Calculated properties

r2SCAN meta-GGA run on Mn4Fe3Al [#166] finished: density = 6.76 g/cm³, energy above competing phases = 147 meV/atom, cohesive energy = 3.76 eV/atom, states at Fermi level = 0.73 per eV per atom
r2SCAN+rVV10 with HSE06 band edges run on cubic indium phosphide (110) covered by cubic MgRh2O4 (110) finished: valence offset (film less substrate) = -0.806 eV, conduction offset (film less substrate) = 0.929 eV
r2SCAN meta-GGA run on Zr2Ni2Si3 [C2/m] finished: volume = 15.2 Å³/atom
r2SCAN+rVV10 run on Sr-terminated strontium zirconate (101)/platinum (111) interface finished: spacing = 2.47 Å
r2SCAN+rVV10 with HSE06 band edges run on tetragonal copper aluminum diselenide (110) covered by cubic SiC2N4 (110) finished: valence offset (film less substrate) = -2.87 eV, conduction offset (film less substrate) = 0.382 eV
r2SCAN+rVV10 run on orthorhombic Pd3Te2 (110)/tetragonal Cs2HgO2 (101) interface (remark: this method failed a lab check: work of separation) finished: work of separation = 0.535 J/m²
r2SCAN+rVV10 run on Fm-3m Ar(111) on 6H SiC(0001)B finished: work of separation = 0.166 J/m², shortest distance across = 3.50 Å, interface dipole = -0.226 eV
r2SCAN with HSE06 band edges run on tantalum carbide/germanium (111) contact (remark: this method failed a lab check: a barrier's change between two nitrides or other such compounds on Si or Ge) finished: electron barrier = 0.511 eV, hole barrier = 0.142 eV
r2SCAN+rVV10 with HSE06 band edges run on hexagonal tantalum disilicide (10-10)/cubic gallium arsenide (110) Schottky contact (remark: this method failed a lab check: a barrier's change between two metals on one substrate) finished: electron barrier = 0.775 eV, hole barrier = 0.530 eV; vs experiment: TaSi2 on GaAs: Schottky barrier for electrons = 0.78 eV (n-type, sputtered TaSi2 contact, anneal state unclear)
r2SCAN+rVV10 run on orthorhombic BaPdS2 (110)/tetragonal CdZnTe2 (100) [zincblende (110)] interface finished: work of separation = 0.496 J/m², shortest distance across = 2.60 Å, interface dipole = -1.70 eV
r2SCAN with HSE06 band edges run on Ru3Hf on amorphous SiO2 (remark: a learned potential made the glass; doubtful) finished: hole barrier = 4.95 eV
r2SCAN+rVV10 run on α-Bi2Ti4O11 (201)/trigonal hafnium diselenide (0001) interface, fit 2 finished: work of separation = 0.316 J/m², shortest distance across = 2.98 Å, interface dipole = 0.283 eV
r2SCAN+rVV10 with HSE06 band edges run on orthorhombic magnesium dititanate (001) covered by tetragonal Sr2ZnN2 (001) finished: valence offset (film less substrate) = 3.23 eV, conduction offset (film less substrate) = 0.396 eV
r2SCAN+rVV10 with HSE06 band edges run on R-3m YOF(0001) on Pm-3m PbTiO3(100) finished: valence offset (film less substrate) = -1.29 eV, conduction offset (film less substrate) = 2.66 eV
r2SCAN+rVV10 run on Co2Si-type dinickel germanide (101)/monoclinic barium dititanate (10-1) interface (remark: this method failed a lab check: work of separation) finished: work of separation = 1.45 J/m²
r2SCAN+rVV10 run on tetragonal terbium oxytelluride (103)/cubic silicon (110) interface, fit 2 finished: work of separation = 1.39 J/m², shortest distance across = 1.75 Å, interface dipole = -1.65 eV